First-principles data

Q: What does PBE+SOC give for ordered Hf0.5Zr0.5As (#187)?
A: The density of states within about 0.4 eV of the Fermi level is 0.339 states/eV per atom.

Task: estimate the rev-vdW-DF2 result for Br substituting for Te (site 1 of 4) in WMo3S4Te4 (P3m1) (1 in 12).
Answer: lattice constant a 3.336 Å, mean distance from the doped site to its 3 nearest neighbours 2.626 Å and change in volume per atom -0.817 %

Task: estimate the r2SCAN+rVV10 result for a (001) film of ThSb (about 13 Å thick, with Sn for the outermost Sb).
Answer: work function 3.92 eV

Q: What does DFT-LDA give for TaNb2WO8 (#2)?
A: The density of states within about 0.4 eV of the Fermi level is 0.445 states/eV per atom.